compound, space group, functional, lowest optical-branch frequency at the BZ center (negative for an imaginary mode) [cm^-1]
ScGe, Cmcm, BEEF-vdW, 108.9